First-principles data

- Bi$_{2}$Ca$_{3}$Sc$_{3}$Se$_{4}$ [P-3m1, #164]: r²SCAN+rVV10 calculated band gap 0.00 eV
- AlO$_{3}$Rh [C2/m, #12]: DD-RSH-CAM with spin-orbit coupling calculated band gap 4.78 eV
- CaN$_{4}$Re$_{2}$ [Pnnm, #58]: HSE06 calculated band gap 0.66 eV
- BeCN$_{2}$ [I-4m2, #119]: r²SCANh calculated band gap 4.92 eV
- SbSe [P2$_{1}$/m, #11]: HSE06 calculated band gap 0.52 eV
- O$_{8}$SeTe$_{3}$ [P-1, #2]: HSE06+D3 calculated band gap 4.02 eV
- AgAlCdSe$_{2}$Te [C222$_{1}$, #20]: r2SCAN calculated band gap 1.29 eV
- Ba2O [P4/nmm]: rev-vdW-DF2 calculated band gap 0.00 eV
- In$_{10}$Sn$_{3}$Te$_{19}$Tl$_{2}$ [C2, #5]: HSE06 calculated band gap 1.49 eV
- LiMg3HgAuAl2O8 [P2/m]: HSE06 calculated band gap 1.73 eV
- Be$_{2}$PdS$_{3}$ [P-4m2, #115]: HSE06 calculated band gap 2.28 eV
- Ga$_{2}$InOs [P-42$_{1}$m, #113]: HSE06 calculated band gap 0.61 eV